Computed values

HSE06 predicts that a pair made of nitrogen on the oxygen site and nitrogen on the oxygen site in periclase (magnesium oxide) (charge +2, spin 1, about D2h symmetry, nucleus: N with 1 N at 1.30 Å and 4 Mg at 2.03 to 2.32 Å, part of the defect and with the most spin, mean of 2 alike) has a smallest-magnitude principal value of the ¹⁴N hyperfine tensor of -12.6 MHz, a ¹⁴N HFC principal value Aii (second largest in magnitude) of 22.0 MHz, a ¹⁴N HFC tensor principal value of greatest magnitude of 22.4 MHz and a core polarisation term of the ¹⁴N isotropic HFCC of -22.4 MHz.
r²SCAN molecular dynamics predicts that one impact of a neutral 25 eV Ar atom on amorphous SiO₂ with 4.1 Si-CH₃ per nm² (incident along the normal, on a line that passes 0.98 Å from H 1.2 Å above the top and 1.54 Å from H 1.4 Å above the top, slab at 0 K) (remark: one trajectory, not a mean; a learned potential made the glass) has a maximum depth d_max of Ar below the topmost host atom (negative above it) of 3.87 Å, a r_min(projectile–C) over the trajectory of 2.10 Å, a r_min(projectile–H) over the trajectory of 1.81 Å, a r_min(projectile–O) over the trajectory of 2.28 Å and a r_min(projectile–Si) over the trajectory of 1.87 Å.
harmonic transition-state theory on optB88-vdW//rev-vdW-DF2 gives the reaction Ir(EtCp)(chd)* → Ir(chd)* + (EtCp)* on Ir(111) precovered with 3.7 NH per nm² (1.61 nm² cell, chd: 1,3-cyclohexadiene) (remark: the same calculation in rev-vdW-DF2 missed its lab check on clean surfaces' barriers; the layer has a lower arrangement that the search missed; the search may have missed a lower arrangement of the layer; DFT didn't follow the whole path; the saddle is mainly another motion than the bond's breaking; may be too fast, as any rise to the separated fragments isn't counted) a base-10 logarithm of the forward reaction rate constant in s⁻¹ at 200 °C of 0.3, a base-10 logarithm of the forward reaction rate constant in s⁻¹ at 300 °C of 2.3 and a base-10 logarithm of the forward reaction rate constant in s⁻¹ at 400 °C of 3.7.
r2SCAN predicts that an In atom (bonded to 5 O at 2.03 to 2.36 Å) in a-In-Zn-O (cation ratio In:Zn = 5:1) (defect-free, quenched sample 5) (remark: such values missed their lab check, which had only other elements; a learned potential made the glass) has a ¹¹⁵In quadrupolar coupling constant C_Q of -221 MHz and an EFG asymmetry parameter η of 0.67.